DFT results

## NbP$_2$ (niobium diphosphide) (C2/m, monoclinic), (20$\bar{1}$) surface plane
PBEsol results
surface energy σ: 1.57 J m-2

## CaGe4Se5 (P1), (1-20) surface
r2SCAN+rVV10 results
surface energy σ: 0.37 J m-2

## SbBr$_4$ (P$\bar{4}$3m, cubic), (100) surface plane
r2SCAN+rVV10 results
surface energy σ: 0.06 J m-2

## SrNbO$_3$ (Imma, orthorhombic), (010) surface plane
r2SCAN results
surface energy σ: 1.32 J m-2

## TlGaAlI$_3$ (P2$_1$/m, monoclinic), (100) surface plane
r2SCAN+rVV10 results
remark: perhaps lowered by a distortion
surface energy σ: 0.28 J m-2

## Rb2BaPb2UO9 (P-3m1), (01-11) surface
r2SCAN results
surface energy σ: 0.81 J m-2

## La$_4$ThPo$_5$ (I4/m, tetragonal), (001) surface plane
r2SCAN results
surface energy σ: 0.43 J m-2

## Mg2AsI3Br4 (P-3), (0001) surface
r2SCAN results
surface energy σ: 0.02 J m-2

## Rb$_2$BrCl$_5$ (Pmn2$_1$, orthorhombic), (001) surface plane
r2SCAN+rVV10 results
surface energy σ: 0.22 J m-2

## LiSbSe$_2$ (Fd$\bar{3}$m, cubic), (210) surface plane
r2SCAN results
surface energy σ: 0.26 J m-2

## NaBiTe2 (Fd-3m), (311) surface
r2SCAN+rVV10 results
surface energy σ: 0.46 J m-2

## MgGeN$_2$ (magnesium germanium nitride) (P$\bar{4}$m2, tetragonal), (100) surface plane
r2SCAN+rVV10 results
surface energy σ: 2.43 J m-2

## Pt$_2$In$_2$As (P3m1, trigonal), (01$\bar{1}$2) surface plane
r2SCAN results
remark: perhaps lowered by a distortion
surface energy σ: 0.54 J m-2

## FeIr$_8$ (I4/mmm, tetragonal), (211) surface plane
r2SCAN results
surface energy σ: 2.78 J m-2

## Li$_2$Ni$_5$TiO$_8$ (Immm, orthorhombic), (010) surface plane
r2SCAN results
surface energy σ: 1.79 J m-2

## CaCo$_2$O$_4$ (P2/m, monoclinic), (111) surface plane, ISPIN = 1
r2SCAN+rVV10 results
surface energy σ: 1.29 J m-2